Calculated properties

With ωB97X-D3(BJ), we obtain for the transition state of the gas-phase ligand exchange PtF6 + BCl3 → PtClF5 + BCl2F (triplet path, step 1 of 2) a B-F bond distance (bond that forms during the reaction) of 1.42 Å and a Mayer bond order of the B–F bond formed in the reaction of 0.86. With ωB97X-D3(BJ), we obtain for the pre-reaction complex of the gas-phase ligand exchange NbHF4 + BH3 → NbH2F3 + BH2F (calculated as a singlet) a B-F bond distance (bond that forms during the reaction) of 2.88 Å and a Mayer bond order of the B–F bond formed in the reaction of 0.00.